Simulation summary

Calculations on a Mg-vacancy complex (MgC–VC) in C [Fd-3m, No. 227] (charge -2, spin 1, about D3d symmetry, nucleus: C with 4 C at 1.50 to 1.55 Å, 1.5 Å from the atom with the most spin, mean of 6 alike) with PBEsol on HSE06 geometries yield an isotropic ¹³C hyperfine coupling a of -3.79 MHz, an axial ¹³C hyperfine coupling b (A∥ = a + 2b) of 0.41 MHz and a net spin on the atom (in its Voronoi cell) of 0.001 electrons.
Calculations on B on C's site next to P on Si's site in 3C-SiC [F-43m] (3C polytype, charge +1, spin 1/2, about Cs symmetry, nucleus: C with 4 Si at 1.87 to 1.89 Å, 3.15 Å from the atom with the most spin, mean of 2 alike) with r2SCAN on HSE06 geometries (remark: probably depends on the cell's size; in a test radical the isotropic part was over 25% off the all-electron value) yield an isotropic ¹³C hyperfine coupling a of 3.74 MHz and an axial ¹³C hyperfine coupling b (A∥ = a + 2b) of 2.71 MHz.